DFT results

Formula & Space group & Functional & Remark & Excess enthalpy over a mechanical mixture of C2/m RuAg2O2F4 and C2/m RuAg2S2F4 [meV/atom] \\
\hline
RuAg2SOF4 & Cm & LDA & doubtful: it relaxed to a cell whose proportions differ from the given one's by over 8% & 52.15 \\